DFT-r2SCAN gives cubic MoNi$_{6}$Si in #225 a bulk modulus B of 239 GPa.
DFT-HSE06 predicts that monoclinic tribarium tungstate in #9 has a calculated band-gap energy of 4.2 eV.
RPBE predicts that the rhombohedral Li$_{2}$CaRh$_{2}$Ga$_{2}$ (0001) surface in #166 (slab: large) (remark: relaxed again to a volume 8% larger than its try's) has a RPBE-calculated hydrogen adsorption energy ΔE_H* of -0.15 eV, a CH$_{3}$ adsorption energy (RPBE) of 1.20 eV and an E$_{ads}$(H) − E$_{ads}$(CH$_{3}$) (RPBE) of -1.34 eV.
r²SCAN+U gives triclinic MgNb$_{7}$V$_{7}$AsO$_{32}$ in #1 a heat of formation of -2.7 eV/atom.
DFT-r2SCAN gives Ce2Y2UO10 in R-3m a modulus of elasticity in shear of 80 GPa and a modulus of elasticity of 209 GPa.
DFT-r2SCAN gives BaSr2Cu2Sc2O5Te2 in I4/mmm a crystal density of 5.84 g/cm^3, an energy relative to competing phases of 15 meV atom⁻¹ and a cohesive energy of 5.44 eV/atom.
r²SCAN+rVV10 gives the hexagonal MnTa$_{3}$S$_{6}$ (0001) surface in #193 an E$_{surf}$ of 0.8 J/m2.
DFT-r2SCAN gives LaCoGa in Pnma a maximum local magnetic moment of 1.45 Bohr magnetons, a saturation magnetisation μ_0M_s of 0.00 T, an absolute spin polarisation at the Fermi level of 0.00 % and an energy of the lowest non-ferromagnetic order relative to the ferromagnetic state of -53 meV per magnetic atom.